Computed values

| Crystal | Symmetry | Theory | Formation energy per atom [eV atom⁻¹] | measured |
|---|---|---|---|---|
| L12 HfPt<sub>3</sub> | Pm-3m | DFT-r2SCAN | -1.15 | HfPt3 (P63/mmc): formation enthalpy -513 kJ/mol (298 K) |
| NaZn<sub>2</sub>Ta<sub>2</sub>F<sub>15</sub> | P2/c | DFT-r2SCAN | -3.18 | - |
| TaNCl<sub>2</sub> | P6<sub>3</sub>/m | r²SCAN+rVV10 | -1.45 | - |
| Be<sub>2</sub>SiC<sub>2</sub> | P4<sub>2</sub>/nmc | r²SCAN+rVV10 | -0.12 | - |
| PtGe<sub>2</sub> (platinum digermanide) | Fm-3m | DFT-r2SCAN | -0.28 | - |
| Ba2CuO6Te | I4/mmm, #139 | DFT-HSE06 | -1.85 | - |
| CdZn<sub>2</sub>BeTe<sub>4</sub> | I-42m | r²SCAN+rVV10 | -0.50 | - |
| CsRh16Al12As4 | P4/mmm | DFT-r2SCAN | -0.94 | - |
| Al2SbAs | I-42d | HSE06+D3 | -0.35 | - |
| NaTeO<sub>3</sub> | P2<sub>1</sub>/c | r²SCAN+rVV10 | -1.39 | - |
| TaVAl2B8 | Pmma | DFT-r2SCAN | -0.39 | - |
| YFe<sub>2</sub>O<sub>5</sub> | P-1 | r²SCAN+U | -2.22 | - |
| NiRh<sub>3</sub> | Cmcm | DFT-r2SCAN | 0.03 | - |
| ScGaS<sub>2</sub> | R-3m | DFT-r2SCAN | -1.41 | - |
| LaRuGe<sub>3</sub> | Pm-3n | DFT-r2SCAN | -0.60 | - |
| Sr<sub>4</sub>As<sub>2</sub>Te | I-42d | r²SCAN+rVV10 | -1.57 | - |